Simulation summary

WC predicts that Mo2FeB2 [P4/mbm] (+1.6% biaxial strain in the (110) plane) has an electronic density of states near the Fermi level (within about 0.2 eV) of 0.548 states/eV per atom, a spin polarization near the Fermi level of -30.36 % and a maximum atom-resolved spin moment of 1.730 μB. MN15-L gives HfFe2Al [Fm-3m] (+2% uniaxial strain along [110]) an electronic density of states near the Fermi level (within about 0.2 eV) of 0.834 states/eV per atom, a Fermi velocity averaged over the Fermi surface of 2.822 10⁵ m/s, a spin polarization near the Fermi level of -40.89 % and a maximum atom-resolved spin moment of 2.706 μB. PBEsol gives Zr2Co2Li [Immm] an electronic density of states near the Fermi level (within about 0.2 eV) of 0.784 states/eV per atom. vdW-DF3-opt2 predicts that Ti3Ga2 [P4/mbm] has an electronic density of states near the Fermi level (within about 0.2 eV) of 1.290 states/eV per atom. TPSS gives Zr3Pd5 [P4/mmm] an electronic density of states near the Fermi level (within about 0.2 eV) of 0.562 states/eV per atom. rVV10 gives Zr2Fe3Ni [R-3m] (remark: not the ground state) an electronic density of states near the Fermi level (within about 0.2 eV) of 1.252 states/eV per atom, a spin polarization near the Fermi level of -14.66 % and a maximum atom-resolved spin moment of 1.350 μB. PBEsol gives CaMg2Ag4 [I4/mmm] (on the lattice of BaMg2Ag4) (remark: doubtful) an electronic density of states near the Fermi level (within about 0.2 eV) of 0.354 states/eV per atom. LDA gives Ag3CuAl6 [P3m1] an electronic density of states near the Fermi level (within about 0.2 eV) of 0.309 states/eV per atom. OFR2 predicts that Al2Au2Sn [P3m1] (on the lattice of Ga2Au2Sn) has an electronic density of states near the Fermi level (within about 0.2 eV) of 0.432 states/eV per atom. rSCAN gives RuSn2 [I4/mcm] an electronic density of states near the Fermi level (within about 0.2 eV) of 0.602 states/eV per atom. HSE06 gives VCr2InB4 [Pmmm] an electronic density of states near the Fermi level (within about 0.2 eV) of 0.263 states/eV per atom. HSE03 predicts that CoNi5 [P4/mmm] (+0.5% biaxial strain in the (001) plane) has an electronic density of states near the Fermi level (within about 0.2 eV) of 0.499 states/eV per atom, a spin polarization near the Fermi level of -59.18 % and a maximum atom-resolved spin moment of 2.140 μB. HSE12s predicts that CaIr2In7 [I4/mmm] has an electronic density of states near the Fermi level (within about 0.2 eV) of 0.471 states/eV per atom. r2SCAN gives Sc2Mn2Ga2C [C2/m] (at 10 GPa) an electronic density of states near the Fermi level (within about 0.2 eV) of 0.440 states/eV per atom. PBEsol predicts that Na2LiNiH6 [Fm-3m] (at 6 GPa) has an electronic density of states near the Fermi level (within about 0.2 eV) of 0.256 states/eV per atom. MS1 predicts that Cu4Zn5 [I4/mmm] has an electronic density of states near the Fermi level (within about 0.2 eV) of 0.209 states/eV per atom. WC predicts that Y3ScGeBiTe2 [Pm] has an electronic density of states near the Fermi level (within about 0.2 eV) of 0.324 states/eV per atom. MS-B86bl gives Zr4Ga3Al [Pmm2] an electronic density of states near the Fermi level (within about 0.2 eV) of 0.635 states/eV per atom. r²SCAN+rVV10+SOC gives SrPdSn3 [I4mm] an electronic density of states near the Fermi level (within about 0.2 eV) of 0.310 states/eV per atom. rVV10 gives W2TiTe6 [P-6m2] an electronic density of states near the Fermi level (within about 0.2 eV) of 0.254 states/eV per atom. PBEsol predicts that K2CuAuF6 [I4/mmm] has an electronic density of states near the Fermi level (within about 0.2 eV) of 0.178 states/eV per atom. rMS-RPBEl gives MnAuNiAl [Pmmm] (remark: not the ground state) an electronic density of states near the Fermi level (within about 0.2 eV) of 0.602 states/eV per atom, a Fermi velocity averaged over the Fermi surface of 3.853 10⁵ m/s, a spin polarization near the Fermi level of -24.19 % and a maximum atom-resolved spin moment of 3.512 μB. AM05 predicts that Au6Si [P4/mmm] (remark: doubtful) has an electronic density of states near the Fermi level (within about 0.2 eV) of 0.312 states/eV per atom. r2SCAN gives BaAg2 [P6/mmm] an electronic density of states near the Fermi level (within about 0.2 eV) of 0.380 states/eV per atom, a Fermi velocity averaged over the Fermi surface of 6.132 10⁵ m/s, a G_Hill of 15.87 GPa, a VRH Young's modulus of 41.65 GPa, a C11 of 69.35 GPa and a C12 of 39.29 GPa. rMS-RPBEl predicts that Y2Sn3 [Cmcm] has an electronic density of states near the Fermi level (within about 0.2 eV) of 0.516 states/eV per atom. PBEsol predicts that MoIr5 [Cmmm] has an electronic density of states near the Fermi level (within about 0.2 eV) of 0.720 states/eV per atom. r2SCAN predicts that Pb2TeSe [P4/mmm] has an electronic density of states near the Fermi level (within about 0.2 eV) of 0.624 states/eV per atom. HSE06 predicts that CoPt3Ni4 [Imm2] (+1% biaxial strain in the (100) plane) has an electronic density of states near the Fermi level (within about 0.2 eV) of 0.337 states/eV per atom, a spin polarization near the Fermi level of -37.29 % and a maximum atom-resolved spin moment of 2.396 μB. LAK predicts that Hf3PdCoAuAl3 [P-6] has an electronic density of states near the Fermi level (within about 0.2 eV) of 0.313 states/eV per atom. WC gives Ca2CuO3 [Immm] (at 15 GPa) an electronic density of states near the Fermi level (within about 0.2 eV) of 0.111 states/eV per atom. PBEsol gives Ag2CuAl5 [Cmmm] (-0.75% biaxial strain in the (010) plane) an electronic density of states near the Fermi level (within about 0.2 eV) of 0.331 states/eV per atom, an energy relative to the unstrained structure of 1.218 meV atom⁻¹ and a mean in-plane normal stress in the tension-positive convention of -1.688 GPa. LDA predicts that MnCr2SiSe6 [R3] (+2% biaxial strain in the (0001) plane, other dimensions held) has an electronic density of states near the Fermi level (within about 0.2 eV) of 0.276 states/eV per atom, a spin polarization near the Fermi level of 46.78 % and a maximum atom-resolved spin moment of 4.260 μB.